| formula | space group | case | functional | remark | result |
|---|---|---|---|---|---|
| SnSiO4 | I41/a | - | DD-RSH-CAM | - | median energy of the optical transitions 13.76 eV |
| chalcopyrite CuAlS2 | - | - | PBEsol+D3(BJ) | - | median energy of the optical transitions 5.819 eV |
| triclinic Zr2HfGeO8 | #2 | 2:2 superlattice | HLE17 | - | median energy of the optical transitions 8.483 eV |
| tetragonal ZrHfO4 | #88 | - | HSE06 | doubtful: a label or description may not fit the structure that was computed | median energy of the optical transitions 10.31 eV |
| tetragonal AlSb | #136 | - | EV93 | - | median energy of the optical transitions 3.761 eV |
| monoclinic Sc2AlGaN4 | #6 | 3:3 superlattice | r2SCANh | - | median energy of the optical transitions 7.398 eV |
| orthorhombic CsLaCdS3 | #63 | - | HSE12s | - | median energy of the optical transitions 7.027 eV |
| rhombohedral K2TaNbO6 | #160 | 1:1 superlattice | RS-DDH | - | median energy of the optical transitions 8.610 eV |
| tetragonal Ga2VPO8 | #81 | 2:2 superlattice | PBEsol | - | median energy of the optical transitions 7.891 eV |
| rhombohedral RbCN | #160 | - | PBEsol | - | median energy of the optical transitions 10.05 eV |
| tetragonal Tl2Ag2SeS | #99 | 1:1 superlattice | PBEsol | - | median energy of the optical transitions 2.330 eV; highest zone-centre vibration of the computed cell 196.5 cm⁻¹ |
| RbKO2 | Aem2 | 1 + 1 superlattice | PBE0 | - | median energy of the optical transitions 13.13 eV |